Relaxed structures from a DFT study of Ga on Si's site at the C core of the Lomer edge dislocation in SiC (F-43m)

They can include metastable forms and reference structures, such as a clean host or a free molecule. Learned potentials proposed many of the starting structures, and made any amorphous part.

The defect in the dipole's cell (C280GaSi279, charge +1), relaxed in r2SCAN:
560
Lattice="15.3561 -15.482 -1.5404 15.3562 15.482 1.5401 0 0 12.3218" pbc="T T T"
Si 15.329 -13.82 0
C 16.978 -12.725 0
C 13.944 -12.649 0
Si 15.752 -9.394 0
Si 18.829 -9.445 0
Si 12.749 -9.307 0
Si 9.734 -9.196 0
C 20.433 -8.356 0
C 14.285 -8.257 0
C 17.317 -8.304 0
C 8.188 -8.191 0
C 11.276 -8.202 0
Si 6.648 -5.158 0
Si 9.726 -5.158 0
Si 12.736 -5.069 0
Si 15.731 -4.988 0
Si 18.817 -4.955 -0.001
Si 21.963 -4.89 -0.001
Si 25.123 -4.89 0
C 8.187 -4.175 0
C 5.177 -4.057 0
C 11.198 -4.057 0
C 14.166 -3.905 0
C 17.216 -3.86 0
C 20.337 -3.798 -0.001
C 26.75 -3.799 0
C 23.542 -3.701 -0.001
Si 7.037 -1.038 0
Si 9.337 -1.038 0
Si 4.176 -0.677 0
Si 12.197 -0.677 0
Si 1.123 -0.583 0
Si 15.248 -0.584 0
Si 18.347 -0.52 0
Si 28.728 -0.515 0.001
Si 21.516 -0.391 0.002
Si 25.538 -0.4 -0.004
C 15.063 -14.907 1.54
Si 14.083 -11.558 1.539
Si 17.127 -11.632 1.54
C 18.762 -10.562 1.54
C 15.671 -10.487 1.541
Si 8.188 -7.176 1.54
Si 11.276 -7.18 1.541
Si 14.291 -7.191 1.541
Si 17.325 -7.194 1.541
Si 20.434 -7.21 1.54
Si 23.544 -7.215 1.54
C 6.64 -6.174 1.541
C 9.735 -6.174 1.541
C 12.781 -6.115 1.541
C 15.791 -6.079 1.541
C 18.867 -6.078 1.54
C 21.988 -6.041 1.54
Si 8.187 -3.172 1.54
Si 5.25 -3.014 1.54
Si 11.124 -3.014 1.54
Si 14.039 -2.821 1.54
Si 17.092 -2.761 1.54
Si 20.243 -2.682 1.54
Si 26.84 -2.681 1.54
Si 23.54 -2.556 1.54
C 6.771 -2.047 1.54
C 9.603 -2.047 1.54
C 3.928 -1.758 1.54
C 12.446 -1.757 1.54
C 15.464 -1.67 1.54
C 18.557 -1.614 1.54
C 28.524 -1.613 1.54
C 21.76 -1.494 1.54
C 25.311 -1.499 1.54
Si 6.235 1.434 1.54
Si 10.141 1.434 1.54
Si 3.053 1.597 1.54
Si 13.327 1.596 1.54
Si 16.415 1.66 1.54
Si 19.433 1.752 1.54
Si 27.669 1.777 1.54
Si 22.271 2.134 1.54
Ga 24.915 2.091 1.54
C 8.189 2.406 1.54
C 4.782 2.654 1.54
C 11.597 2.653 1.54
C 14.765 2.755 1.54
C 17.817 2.826 1.54
C 20.698 3.041 1.54
C 26.497 3.126 1.54
C 23.513 3.368 1.54
Si 6.623 5.941 1.54
Si 9.754 5.94 1.54
Si 12.905 6.036 1.54
Si 15.984 6.084 1.54
Si 18.991 6.169 1.54
Si 21.999 6.286 1.54
C 8.188 7.106 1.54
C 11.3 7.125 1.54
C 14.419 7.174 1.54
C 17.453 7.219 1.54
C 20.457 7.28 1.54
Si 18.995 10.414 1.54
Si 12.915 10.526 1.54
Si 16 10.493 1.54
C 14.515 11.621 1.54
C 17.565 11.577 1.54
C 12.698 -10.352 1.55
Si 15.312 -13.82 3.079
C 13.911 -12.653 3.079
C 16.965 -12.726 3.08
Si 15.75 -9.395 3.081
Si 18.828 -9.445 3.081
Si 12.748 -9.305 3.085
Si 9.732 -9.194 3.08
C 20.432 -8.356 3.081
C 14.284 -8.256 3.085
C 17.315 -8.304 3.081
C 8.187 -8.189 3.082
C 11.274 -8.2 3.083
Si 6.648 -5.157 3.081
Si 9.726 -5.157 3.08
Si 12.736 -5.068 3.081
Si 15.731 -4.988 3.081
Si 18.817 -4.955 3.081
Si 21.963 -4.89 3.081
Si 25.123 -4.89 3.081
C 8.187 -4.175 3.081
C 5.177 -4.057 3.081
C 11.197 -4.056 3.081
C 14.165 -3.904 3.081
C 17.215 -3.86 3.081
C 20.337 -3.798 3.081
C 26.75 -3.799 3.081
C 23.542 -3.701 3.081
Si 7.037 -1.038 3.08
Si 9.337 -1.038 3.08
Si 4.176 -0.677 3.081
Si 12.197 -0.677 3.08
Si 1.123 -0.583 3.081
Si 15.248 -0.584 3.08
Si 18.347 -0.52 3.08
Si 28.728 -0.515 3.079
Si 21.516 -0.392 3.078
Si 25.538 -0.4 3.084
C 5.895 0.377 3.08
C 10.479 0.377 3.08
C 2.796 0.514 3.08
C 13.578 0.514 3.08
C 16.665 0.575 3.08
C 19.762 0.667 3.08
C 27.311 0.673 3.078
C 22.755 1.004 3.101
Si 8.188 3.574 3.081
Si 4.908 3.759 3.08
Si 11.469 3.758 3.08
Si 14.608 3.848 3.08
Si 17.656 3.917 3.08
Si 20.607 4.115 3.078
Si 26.504 4.132 3.076
Si 23.544 4.313 3.069
C 6.597 4.78 3.081
C 9.78 4.78 3.08
C 12.973 4.918 3.081
C 16.068 4.99 3.08
C 19.051 5.11 3.079
C 22.008 5.284 3.086
C 25.081 5.281 3.083
Si 11.298 8.272 3.081
Si 14.408 8.286 3.081
Si 17.443 8.289 3.08
Si 20.456 8.302 3.081
C 9.743 9.441 3.08
C 12.865 9.402 3.081
C 15.942 9.4 3.081
C 18.951 9.367 3.081
Si 14.636 12.723 3.081
Si 17.689 12.662 3.08
C 16.264 13.812 3.081
C 24.263 0.947 3.171
C 15.06 -14.907 4.62
Si 14.073 -11.564 4.62
Si 17.121 -11.633 4.62
C 18.758 -10.563 4.621
C 15.662 -10.49 4.621
C 12.678 -10.371 4.621
Si 8.187 -7.175 4.621
Si 11.274 -7.179 4.622
Si 14.29 -7.19 4.623
Si 17.324 -7.194 4.622
Si 20.434 -7.21 4.621
Si 23.544 -7.215 4.621
C 6.639 -6.173 4.622
C 9.735 -6.172 4.622
C 12.78 -6.114 4.622
C 15.79 -6.079 4.622
C 18.867 -6.078 4.622
C 21.988 -6.041 4.621
Si 8.187 -3.171 4.621
Si 5.249 -3.014 4.621
Si 11.124 -3.014 4.621
Si 14.04 -2.82 4.621
Si 17.093 -2.76 4.621
Si 20.247 -2.679 4.622
Si 26.843 -2.684 4.624
Si 23.544 -2.555 4.622
C 6.771 -2.047 4.621
C 9.603 -2.047 4.621
C 3.928 -1.758 4.621
C 12.446 -1.757 4.621
C 15.465 -1.67 4.621
C 18.559 -1.613 4.621
C 28.526 -1.613 4.62
C 21.766 -1.49 4.622
C 25.323 -1.505 4.629
Si 6.232 1.434 4.621
Si 10.141 1.434 4.621
Si 3.046 1.597 4.62
Si 13.328 1.596 4.621
Si 16.416 1.66 4.621
Si 19.433 1.755 4.62
Si 27.648 1.757 4.617
Si 22.244 2.12 4.622
Si 24.834 2.121 4.608
C 8.188 2.407 4.621
C 4.777 2.654 4.621
C 11.597 2.653 4.621
C 14.765 2.755 4.621
C 17.817 2.827 4.62
C 20.694 3.052 4.618
C 26.388 3.054 4.614
C 23.539 3.335 4.614
Si 6.622 5.94 4.621
Si 9.754 5.94 4.621
Si 12.905 6.036 4.621
Si 15.984 6.084 4.621
Si 18.991 6.169 4.62
Si 21.998 6.29 4.622
C 8.188 7.106 4.621
C 11.3 7.125 4.621
C 14.419 7.174 4.621
C 17.453 7.219 4.621
C 20.456 7.282 4.623
Si 18.995 10.414 4.621
Si 12.915 10.526 4.621
Si 15.999 10.493 4.621
C 14.515 11.621 4.621
C 17.565 11.577 4.621
Si 15.311 -13.821 6.161
C 13.91 -12.654 6.161
C 16.964 -12.726 6.161
Si 15.747 -9.397 6.161
Si 18.826 -9.446 6.161
Si 12.739 -9.314 6.161
Si 9.731 -9.197 6.161
C 20.431 -8.357 6.161
C 14.277 -8.262 6.161
C 17.313 -8.306 6.161
C 8.187 -8.191 6.161
C 11.272 -8.203 6.161
Si 6.648 -5.156 6.161
Si 9.726 -5.156 6.161
Si 12.736 -5.067 6.161
Si 15.732 -4.986 6.161
Si 18.818 -4.954 6.162
Si 21.964 -4.889 6.162
Si 25.124 -4.89 6.162
C 8.187 -4.174 6.161
C 5.176 -4.056 6.161
C 11.197 -4.055 6.161
C 14.166 -3.903 6.161
C 17.217 -3.859 6.161
C 20.338 -3.796 6.162
C 26.751 -3.801 6.164
C 23.543 -3.701 6.162
Si 7.037 -1.038 6.161
Si 9.337 -1.038 6.161
Si 4.175 -0.676 6.161
Si 12.198 -0.677 6.161
Si 1.123 -0.583 6.161
Si 15.25 -0.583 6.161
Si 18.353 -0.518 6.161
Si 28.731 -0.517 6.16
Si 21.537 -0.379 6.158
Si 25.546 -0.381 6.158
C 5.894 0.377 6.161
C 10.479 0.377 6.161
C 2.794 0.514 6.161
C 13.579 0.514 6.161
C 16.668 0.575 6.161
C 19.767 0.671 6.16
C 27.315 0.671 6.16
C 22.753 1.042 6.161
C 24.323 1.037 6.161
Si 8.187 3.573 6.161
Si 4.905 3.759 6.161
Si 11.469 3.758 6.161
Si 14.608 3.848 6.161
Si 17.656 3.917 6.161
Si 20.603 4.113 6.161
Si 26.482 4.112 6.158
Si 23.543 4.307 6.158
C 6.596 4.78 6.161
C 9.78 4.779 6.161
C 12.973 4.918 6.161
C 16.069 4.99 6.161
C 19.051 5.11 6.161
C 22.011 5.275 6.161
C 25.075 5.275 6.16
Si 11.298 8.272 6.161
Si 14.408 8.286 6.161
Si 17.443 8.289 6.161
Si 20.456 8.303 6.162
C 9.743 9.441 6.161
C 12.865 9.402 6.161
C 15.942 9.4 6.161
C 18.95 9.368 6.162
Si 14.636 12.722 6.161
Si 17.689 12.662 6.161
C 16.264 13.812 6.161
C 15.06 -14.907 7.702
Si 14.073 -11.564 7.702
Si 17.121 -11.633 7.701
C 18.758 -10.563 7.701
C 15.662 -10.49 7.701
C 12.678 -10.371 7.701
Si 8.187 -7.175 7.701
Si 11.274 -7.179 7.7
Si 14.29 -7.19 7.699
Si 17.324 -7.194 7.701
Si 20.434 -7.21 7.701
Si 23.544 -7.215 7.701
C 6.639 -6.173 7.701
C 9.735 -6.172 7.7
C 12.78 -6.114 7.7
C 15.79 -6.079 7.7
C 18.867 -6.078 7.701
C 21.988 -6.041 7.701
Si 8.187 -3.171 7.701
Si 5.249 -3.014 7.701
Si 11.124 -3.014 7.701
Si 14.041 -2.82 7.701
Si 17.094 -2.759 7.701
Si 20.25 -2.675 7.701
Si 26.838 -2.677 7.701
Si 23.543 -2.55 7.701
C 6.77 -2.047 7.701
C 9.603 -2.047 7.701
C 3.927 -1.757 7.701
C 12.446 -1.757 7.701
C 15.466 -1.669 7.701
C 18.561 -1.612 7.701
C 28.525 -1.612 7.701
C 21.77 -1.483 7.701
C 25.316 -1.486 7.701
Si 6.232 1.434 7.701
Si 10.141 1.434 7.701
Si 3.045 1.597 7.701
Si 13.328 1.596 7.701
Si 16.417 1.66 7.701
Si 19.435 1.756 7.701
Si 27.649 1.756 7.701
Si 22.249 2.111 7.701
Si 24.836 2.115 7.701
C 8.187 2.407 7.701
C 4.776 2.654 7.701
C 11.597 2.653 7.701
C 14.766 2.755 7.701
C 17.818 2.827 7.701
C 20.698 3.05 7.701
C 26.387 3.052 7.701
C 23.542 3.332 7.701
Si 6.621 5.94 7.701
Si 9.754 5.94 7.701
Si 12.905 6.035 7.701
Si 15.984 6.084 7.701
Si 18.991 6.168 7.701
Si 22 6.285 7.701
C 8.188 7.106 7.701
C 11.3 7.124 7.701
C 14.419 7.174 7.701
C 17.453 7.219 7.701
C 20.458 7.278 7.701
Si 18.994 10.415 7.701
Si 12.915 10.525 7.702
Si 16 10.493 7.701
C 14.515 11.621 7.701
C 17.564 11.578 7.701
Si 15.312 -13.82 9.243
C 13.911 -12.653 9.243
C 16.965 -12.726 9.242
Si 15.75 -9.395 9.24
Si 18.828 -9.445 9.241
Si 12.748 -9.305 9.237
Si 9.732 -9.194 9.242
C 20.432 -8.357 9.241
C 14.284 -8.256 9.237
C 17.315 -8.305 9.24
C 8.187 -8.189 9.24
C 11.274 -8.2 9.239
Si 6.648 -5.157 9.241
Si 9.726 -5.157 9.241
Si 12.736 -5.068 9.241
Si 15.732 -4.988 9.241
Si 18.818 -4.954 9.24
Si 21.964 -4.889 9.24
Si 25.124 -4.89 9.24
C 8.187 -4.175 9.241
C 5.177 -4.057 9.241
C 11.198 -4.056 9.241
C 14.166 -3.904 9.241
C 17.216 -3.86 9.241
C 20.338 -3.796 9.24
C 26.751 -3.8 9.239
C 23.543 -3.701 9.24
Si 7.037 -1.038 9.242
Si 9.337 -1.038 9.242
Si 4.175 -0.677 9.242
Si 12.198 -0.677 9.242
Si 1.123 -0.583 9.242
Si 15.25 -0.583 9.241
Si 18.353 -0.518 9.242
Si 28.731 -0.517 9.242
Si 21.537 -0.379 9.244
Si 25.546 -0.381 9.244
C 5.894 0.377 9.242
C 10.479 0.377 9.242
C 2.794 0.514 9.242
C 13.579 0.514 9.242
C 16.668 0.575 9.241
C 19.767 0.671 9.242
C 27.315 0.671 9.242
C 22.753 1.042 9.241
C 24.323 1.037 9.241
Si 8.187 3.573 9.241
Si 4.905 3.759 9.242
Si 11.469 3.758 9.241
Si 14.608 3.848 9.241
Si 17.656 3.917 9.242
Si 20.604 4.112 9.241
Si 26.481 4.112 9.244
Si 23.543 4.307 9.244
C 6.596 4.779 9.241
C 9.78 4.779 9.241
C 12.973 4.918 9.241
C 16.068 4.99 9.241
C 19.051 5.11 9.242
C 22.011 5.275 9.241
C 25.075 5.275 9.242
Si 11.298 8.271 9.241
Si 14.408 8.285 9.242
Si 17.443 8.289 9.241
Si 20.456 8.303 9.24
C 9.743 9.44 9.241
C 12.866 9.401 9.241
C 15.942 9.4 9.241
C 18.951 9.367 9.241
Si 14.636 12.722 9.241
Si 17.689 12.662 9.242
C 16.263 13.813 9.241
C 15.063 -14.907 10.782
Si 14.083 -11.558 10.782
Si 17.127 -11.632 10.782
C 18.762 -10.562 10.781
C 15.67 -10.487 10.781
C 12.698 -10.352 10.772
Si 8.188 -7.177 10.782
Si 11.276 -7.18 10.781
Si 14.291 -7.191 10.78
Si 17.325 -7.194 10.781
Si 20.434 -7.21 10.781
Si 23.544 -7.215 10.781
C 6.64 -6.174 10.781
C 9.735 -6.174 10.781
C 12.781 -6.115 10.781
C 15.791 -6.079 10.781
C 18.868 -6.078 10.781
C 21.988 -6.041 10.781
Si 8.187 -3.172 10.782
Si 5.25 -3.014 10.782
Si 11.124 -3.014 10.782
Si 14.04 -2.821 10.781
Si 17.093 -2.761 10.781
Si 20.247 -2.679 10.78
Si 26.843 -2.684 10.778
Si 23.544 -2.555 10.78
C 6.771 -2.047 10.782
C 9.603 -2.047 10.782
C 3.928 -1.758 10.782
C 12.446 -1.757 10.782
C 15.465 -1.67 10.781
C 18.559 -1.613 10.781
C 28.526 -1.613 10.782
C 21.766 -1.49 10.78
C 25.323 -1.505 10.773
Si 6.232 1.434 10.782
Si 10.141 1.434 10.782
Si 3.046 1.597 10.782
Si 13.328 1.596 10.782
Si 16.416 1.66 10.782
Si 19.433 1.755 10.783
Si 27.648 1.757 10.785
Si 22.244 2.12 10.78
Si 24.833 2.12 10.794
C 8.188 2.407 10.782
C 4.777 2.654 10.782
C 11.597 2.653 10.782
C 14.765 2.755 10.782
C 17.817 2.827 10.782
C 20.694 3.052 10.784
C 26.387 3.054 10.789
C 23.539 3.334 10.788
Si 6.622 5.94 10.782
Si 9.754 5.94 10.782
Si 12.905 6.035 10.782
Si 15.984 6.084 10.782
Si 18.991 6.169 10.782
Si 21.998 6.29 10.78
C 8.188 7.106 10.782
C 11.3 7.124 10.782
C 14.419 7.174 10.782
C 17.453 7.218 10.782
C 20.456 7.281 10.779
Si 18.995 10.414 10.781
Si 12.915 10.525 10.78
Si 16 10.493 10.782
C 14.515 11.621 10.782
C 17.565 11.577 10.781
C 24.263 0.947 12.232
C 5.895 0.377 12.322
C 10.479 0.377 12.322
C 2.796 0.514 12.322
C 13.578 0.514 12.322
C 16.665 0.574 12.322
C 19.762 0.667 12.322
C 27.311 0.673 12.324
C 22.754 1.005 12.302
Si 8.188 3.573 12.322
Si 4.908 3.759 12.322
Si 11.469 3.758 12.322
Si 14.608 3.848 12.322
Si 17.656 3.917 12.323
Si 20.607 4.115 12.324
Si 26.504 4.132 12.326
Si 23.544 4.313 12.333
C 6.597 4.78 12.322
C 9.78 4.779 12.322
C 12.973 4.918 12.322
C 16.069 4.99 12.322
C 19.052 5.11 12.323
C 22.008 5.284 12.316
C 25.081 5.281 12.319
Si 11.298 8.272 12.322
Si 14.408 8.286 12.322
Si 17.443 8.289 12.322
Si 20.456 8.302 12.321
C 9.743 9.441 12.321
C 12.865 9.402 12.322
C 15.942 9.4 12.322
C 18.951 9.367 12.322
Si 14.637 12.722 12.322
Si 17.69 12.662 12.322
C 16.264 13.812 12.322
